DFT results

When an O atom (bonded to 2 In and 2 Zn at 1.91 to 2.15 Å) in low-density a-InGaZnO4 (ρ = 4.75 g/cm³) (defect-free quenched configuration #1) is calculated with LAK on r2SCAN geometries (remark: such values missed their lab check; a learned potential made the glass), the NQCC C_Q for ¹⁷O is 1.04 MHz.

We ran r2SCAN on an O atom (bonded to 4 In; 2.60 Å from the defect) at an O vacancy holding one H (charge -1; as H on metal; the missing O was bonded to 4 In; nearest metals In at 2.2 Å, In at 2.2 Å, In at 2.2 Å, In at 2.3 Å and In at 3.6 Å) in a-InGaZnO (In:Ga:Zn = 10:1:1) (remark: not checked against measurements; a learned potential made the glass; it may ionize in a larger cell; metals trap two of the electrons, and in HSE06 such forms are almost never as stable as charge +1; without the cell's charged background, about 0.2 eV higher per unit of positive charge; with the core hole its sign may differ) and found that its ΔEB(O 1s, initial state) with respect to the pristine-film O average is -0.04 eV and its initial-state ΔBE(O 1s) vs. the same atom without the defect is 0.11 eV.